Computed values

SOGGA run on zinc-blende BP, -3.6% equibiaxial strain in (111), other strain components zero finished: E_strain = 47.73 meV per atom, avg. in-plane stress (+ = tension) = -19.81 GPa
r²SCAN run on Mg2ZnO3 (space group I4/mmm, no. 139), uniaxial strain ∥ [110]: -1.2% finished: E_strain = 1.063 meV per atom, σ (uniaxial, tension positive) = -2.939 GPa
PBEsol run on Ga2S2Te (space group Cc, no. 9), uniaxial strain ∥ [100]: +3% finished: E_strain = 3.276 meV per atom, σ (uniaxial, tension positive) = 1.313 GPa
r²SCAN run on Ga4PAsSb2 (space group Pmm2), -0.75% uniaxial strain along [010] finished: E_strain = 0.492 meV per atom, σ (uniaxial, tension positive) = -0.839 GPa